First-principles data

Ag2Al2La (#139)
functional: DFT-r2SCAN
unit cell dimension a: 4.536 Å
c-axis length: 10.46 Å

PbSn3Te4 (#65), neutral Te-on-Sn antisite defect (site 2 of 2), 32-atom cell
functional: DFT-r2SCAN
average nearest-neighbor outward relaxation at the defect site: 0.090 Å
max. displacement of host atoms: 0.106 Å

LaNiRhSn2 (#129)
functional: DFT-HSE06
remark: doubtful: it includes the strain energy of another functional's geometry
enthalpy of formation: -0.8 eV atom⁻¹

Co4GaSc5 (#123), (110) face, 8.8 Å film
functional: HSEsol
remark: doubtful
near-E_F spin polarization: -1.35 %